First-principles data

Within LDA, YAl5N6 [P3m1] (under biaxial strain of +3% in the (11-20) plane) is found to have a directionally averaged hole effective mass (harmonic mean) of 1.024 m0.